First-principles data

We ran DFT (PBEsol) on Se substituting for B in Ir3NiB3 (R-3) (16.7% Se) and found that its DOS near E_F (about ±0.4 eV) is 0.375 states/eV per atom.